{"compound": "ordered Ga0.5Al0.5Sb", "space_group": "I-42d", "method": "LDA", "bulk elastic modulus [GPa]": 57}
{"compound": "ZrSe", "space_group": "P4/nmm", "system": "on the lattice of ZrS", "method": "r²SCAN", "calculated band-gap energy [eV]": 0.00}
{"compound": "CaLaPb6", "space_group": "Fm-3m", "method": "LDA", "D(E) averaged from about 0.4 eV below to about 0.4 eV above E_F [states/eV per atom]": 0.492, "highest Γ-point phonon frequency of the simulation cell [cm-1]": 154.2}
{"compound": "ScGa2AlN4", "space_group": "Amm2", "system": "+1.5% uniaxial strain along [100], other dimensions held", "method": "HSE", "calculated band-gap energy [eV]": 3.53}
{"compound": "Na3AlAsP", "space_group": "C2/m", "method": "r²SCAN", "remark": "doubtful", "average electron effective mass [m_e]": 0.22}
{"compound": "KInO2", "space_group": "P63/mmc", "method": "GGA-PBEsol", "V/N [A^3/atom]": 14.4}
{"compound": "NaAgYInI6", "space_group": "R3", "method": "DD-r2SCANH", "calculated band-gap energy [eV]": 3.95}
{"compound": "ordered MoSi0.5Ge1.5", "space_group": "Amm2", "method": "SCAN", "V/N [A^3/atom]": 14.5}
{"compound": "VTaMoRu", "space_group": "P4mm", "method": "r²SCAN", "basal-plane ρ_e-ph at room temperature [μΩ-cm]": 11.46, "c-axis electron-phonon resistivity at room temperature [μΩ-cm]": 12.30, "λ": 0.217, "electron mean free path (EMFP) at room temperature [nm]": 17.86}
{"compound": "tetragonal perovskite KNbO3", "method": "GGA-PBEsol", "lowest q = 0 optical phonon frequency ν_opt (minus sign if imaginary) [cm-1]": -116.2, "orientationally averaged electronic relative permittivity ε_r,∞": 5.757, "polarization-averaged long-wavelength refractive index": 2.399, "birefringence n_∥ − n_⊥ relative to the optic axis": -0.226, "lab value": "KNbO3 (Amm2): electronic permittivity 4.69, refractive index 2.21 (single crystal); KNbO3 (orthorhombic, Amm2): size of the birefringence 0.1323 (single crystal, at 1064 nm)"}
{"compound": "CdSc2O4", "space_group": "P-42m", "method": "HSE", "calculated density [g/cm3]": 3.820, "avg. NN distance r_NN [angstrom]": 2.016, "unit cell dimension a [angstrom]": 4.799, "unit-cell parameter c [angstrom]": 5.028, "average distance from the Sc site to its 4 nearest neighbors [angstrom]": 1.986}
{"compound": "ordered ZrS1.5Se0.5", "space_group": "Pm", "method": "HSE", "calculated band-gap energy [eV]": 1.43}
{"compound": "KRb3SeTe", "space_group": "R3m", "method": "GGA-PBEsol", "average electron effective mass [m_e]": 0.30}
{"compound": "Cd2PbS2Te", "space_group": "I-4m2", "method": "HSE", "remark": "without LO-TO splitting", "top zone-centre optical mode [cm-1]": 251}
{"compound": "Hg2Cd4S3Se3", "space_group": "P3m1", "system": "using the Hg2Zn4S3Se3 cell parameters", "method": "GGA-PBEsol", "remark": "without LO-TO splitting", "top zone-centre optical mode [cm-1]": 350}
{"compound": "TiFeNiAl", "space_group": "F-43m", "system": "(001) biaxial strain, ε_∥ = +4.5%, ε_⊥ = 0", "method": "LAK", "remark": "doubtful", "magnetization M [μB/atom]": 0.27}